We ran PBE on an isolated sheet of HfPtSe₂Te₂ (remark: doubtful) and found that its work function is 4.3 eV. When the (100) surface of AgCuS (Cmcm) (7.8 Å film) is calculated with HSE06, the electron affinity is 3.8 eV. We ran PBE+D3(BJ) on an isolated sheet of SSeZr (No. 156) (thickness 1 layer) and found that its cleavage energy is 0.4 J/m2. We ran MACE-MPA-0 (machine-learned potential) on a (110)-oriented surface of AsMnPt (No. 216) (10.5-Å-thick slab) and found that its surface energy is 1.0 J/m2. We ran PBEsol on PdSi (No. 198) and found that its density of states within about 0.4 eV of the Fermi level is 0.380 states/eV per atom. When the (100) surface of CaFeCoP2 (I-4m2) (7.6 Å film) is calculated with r2SCAN (remark: doubtful), the density of states within about 0.2 eV of the Fermi level is 0.903 states/eV per atom. When ordered Na₀.₅Li₀.₅Pt₂ (No. 216) is calculated with PBEsol (remark: doubtful), the density of states within about 0.4 eV of the Fermi level is 0.385 states/eV per atom. When the (010) surface of Ga2AlAs3 (Cm) (12.1 Å film) is calculated with PBEsol, the theoretical band gap is 0.9 eV. When a (112̄0)-oriented surface of ordered CdS₀.₅Se₀.₅ (No. 166) (6.0-Å-thick slab) is calculated with PBEsol (remark: doubtful), the density of states within about 0.2 eV of the Fermi level is 0.377 states/eV per atom. We ran LDA on a (101̄0)-oriented surface of Ru (7.0-Å-thick slab) and found that its surface energy is 3.6 J/m2. When WMoSi4 (Cmmm) is calculated with PBEsol, the lattice constant a is 4.526 Å, the lattice constant b is 7.829 Å, the lattice constant c is 4.526 Å, the density is 8.120 g/cm³, the mean distance to the nearest neighbour is 2.594 Å and the shortest distance between two atoms is 2.585 Å. We ran r2SCAN on the (100) surface of GaAl4Sb5 (Imm2) (4.3 Å film) and found that its electron affinity is 3.7 eV.